| Formula | Symmetry | System | Theory | Remark | Result |
|---|---|---|---|---|---|
| Be1 Pb3 S1 Se3 | No. 8 | - | PBEsol | - | atomic volume 26.5 A^3/atom |
| In1 O3 Sc1 | No. 10 | at the lattice parameters of GaInO3 | PBEsol | - | calculated energy band gap 1.35 eV |
| Mn1 Ni5 | No. 189 | - | MEAM (force field) | - | atomic volume 11.2 A^3/atom |
| Lu5 Ni2 Ru4 Y1 | No. 139 | - | r2SCAN+rVV10 | - | heat of formation -0.48 eV per atom |
| Ag8 Bi1 Ca2 Sb1 | No. 115 | [100]–[001] shear strain: +2.25% | r2SCAN | - | calculated energy band gap 0.00 eV |
| Cs1 F6 Rb1 Sn1 | No. 149 | - | PBEsol+D3(BJ) | doubtful: it relaxed to a cell whose proportions differ from the given one's by over 8% | heat of formation -2.93 eV per atom |
| Co1 Ge1 Zr1 | No. 62 | +1% equibiaxial strain in (001) | r2SCAN | - | a-axis length 6.608 Å; b-axis lattice constant 3.961 Å; lattice parameter c 7.110 Å; volumetric mass density 7.950 g/cm3; average nearest-neighbor distance ⟨d_NN⟩ 2.508 Å; distance from zirconium to the closest atom in its first coordination shell 2.728 Å |
| Mn3Fe3PtNi | P4mm | - | PET-OMat-S (machine-learned potential) | - | heat of formation -0.04 eV per atom |